When Mn5Ga [No. 65] is calculated with DFT-PBEsol, the bulk modulus K is 225 GPa.

We ran DFT-r2SCAN on BiSb3O6 [No. 7] and found that its avg. distance from Bi to its 5 NNs is 2.307 Å and its avg. distance from Sb to its 5 NNs is 2.241 Å.

When MgPdZn [No. 38] is calculated with DFT-PBEsol, the bulk modulus K is 103 GPa.

We ran PBEsol+SOC on MgMn2O3 [No. 71] (using the MgCu2O3 cell parameters) and found that its electronic DOS in a window of about ±0.4 eV centered on the Fermi energy is 0.341 states/eV per atom, its maximum local spin moment is 4.103 Bohr magnetons and its largest magnitude of the atomic orbital moment μL is 0.001 Bohr magnetons.

When La3Zn2 [No. 71] is calculated with DFT-PBEsol, the electronic DOS in a window of about ±0.2 eV centered on the Fermi energy is 1.202 states/eV per atom, the isotropically averaged Drude plasma energy is 3.035 eV and the product of resistivity and electron mean free path, averaged over directions is 16.20 10⁻¹⁶ Ω m².

We ran DFT-PBEsol on TaTiW2 [No. 225] and found that its elastic stiffness constant C44 is 72.17 GPa, its νH is 0.361, its polycrystalline P-wave velocity is 4.616 km s⁻¹, its speed of sound (shear waves, polycrystal) is 2.151 km s⁻¹ and its elastic Debye temperature θD is 285.8 K.

When SrGe2Te3 [No. 164] is calculated with rSCAN, the hole conductivity effective mass (directional harmonic mean) is 0.275 m₀.

We ran HSEsol on TaVAu6 [Cmmm] and found that its magnetization M is 0.28 Bohr magnetons per atom.

When Sr2InSbO6 [No. 12] is calculated with MS2 (remark: doubtful), the hole conductivity effective mass (directional harmonic mean) is 1.786 m₀.

When ZrMoZn4 [F-43m] (+0.5% biaxial strain in the (111) plane) is calculated with DFT-HSE06, the lowest optical phonon frequency at Γ (imaginary shown as negative) is 92.91 1/cm.

We ran DD-r²SCANH on MgZnSi2Sb3P [No. 1] and found that its theoretical minimum direct band gap is 1.375 eV.

We ran MS2 on HfTiAgCu [No. 99] (remark: doubtful: it includes the strain energy of another functional's geometry) and found that its E_form is -0.12 eV atom⁻¹.